DFT results

single H atom inserted into amorphous W36Si14N50, in equilibrium with ideal H2(g), most favorable site 50% filled, mean across cells by RPBE on rescaled r2SCAN geometries (remark: not checked against measurements; a site's energy may be too low, if the glass itself settled; a learned potential made the glass) → log₁₀(P_gas/1 bar) at T = 25 °C -1.8, log₁₀(P_gas/1 bar) at T = 100 °C -0.1, log₁₀(P_gas/1 bar) at T = 400 °C 3.1
an extra Cl atom in amorphous Ta50Si20N30, mean over cells, most stable site half filled in equilibrium with ideal Cl2 gas by RPBE on rescaled r2SCAN geometries (remark: not checked against measurements; a site's energy may be too low, if the glass itself settled; a most stable site has a host atom moved to another place, and a lower one may have been missed; the glass itself settled at a site, which makes this unsure; a learned potential made the glass) → log₁₀(P_gas/1 bar) at T = 25 °C 25.8, log₁₀(P_gas/1 bar) at T = 100 °C 22.5, log₁₀(P_gas/1 bar) at T = 400 °C 16.5